First-principles data

DFT-LDA predicts that a (100)-oriented surface of CaIrNiP2 in I-4m2 (film 7.9 angstroms in thickness) has a density of states within about 0.2 eV of the Fermi level of 0.443 states/eV per atom.

BEEF-vdW predicts that a (10-10)-oriented surface of La2Sc in R32 (film 5.3 angstroms in thickness) has a density of states within about 0.2 eV of the Fermi level of 1.809 states/eV per atom.

r²SCAN+SOC gives a (10-10)-oriented surface of Zr2V3Ir in P63/mmc (film 13.3 angstroms in thickness) a density of states within about 0.2 eV of the Fermi level of 1.114 states/eV per atom.

DFT (PBEsol) predicts that a (100)-oriented surface of WCo3 in I4/mmm (film 8.9 angstroms in thickness) has a density of states within about 0.2 eV of the Fermi level of 1.245 states/eV per atom, a spin polarisation near the Fermi level of -21.57 % and a largest spin moment on one atom of 1.283 μB.

r2SCAN meta-GGA gives a (101)-oriented surface of Ca2Rh in I4/mcm (film 6.9 angstroms in thickness) a density of states within about 0.2 eV of the Fermi level of 0.833 states/eV per atom.

vdW-DF2 predicts that a (11-20)-oriented surface of CuZnOS in P3m1 (film 10.0 angstroms in thickness) has a density of states within about 0.2 eV of the Fermi level of 0.534 states/eV per atom.

DFT (PBEsol) gives the (100) surface of YCo2Ga2 in P4/nmm (4.0 Å film) a density of states within about 0.2 eV of the Fermi level of 0.921 states/eV per atom.

DFT (PBEsol) gives a (10-10)-oriented surface of Ni6Zn2Ge in P-62m (film 17.6 angstroms in thickness) a density of states within about 0.2 eV of the Fermi level of 0.818 states/eV per atom.